Simulation summary

Q: What does r²SCAN+rVV10 give for TiAl(101) in contact with Ti-terminated CaTiO$_3$(010) (orthorhombic perovskite structure)?
A: The spacing is 1.37 Å.

Task: estimate the r²SCAN+rVV10 result for In(101) in contact with CaWO$_4$(001) (scheelite structure).
Answer: spacing 2.81 Å